[r²SCAN+D4] BiCaSrSbO6 (space group R3, no. 146) (remark: doubtful: the cell and its end members may not have kept one structure): energy of mixing from Ca2BiSbO6 and Sr2BiSbO6 in the R3 structure = 11.62 meV/atom